Computed values

formula	system	functional	cleavage energy Ecl [J/m2]
α-Bi2Te3	freestanding sheet, layer count 1	r2SCAN+rVV10	0.3